Computed values

1. ZrAgIn2 [No. 123]: PBEsol bulk modulus 101 GPa
2. RbTaSI2Cl2 [No. 5]: PET-OMAD-S (machine-learned potential) bulk modulus 8 GPa
3. CaAl2La [No. 225]: r2SCAN bulk modulus 46 GPa
4. Cs2K2H3Br [Pmmm]: PET-MAD-S 1.6 (machine-learned potential) bulk modulus 12 GPa